According to r2SCAN+rVV10, Cs3Tl3As2 [R-3m] has a total magnetic moment per atom of 0.25 μB per atom.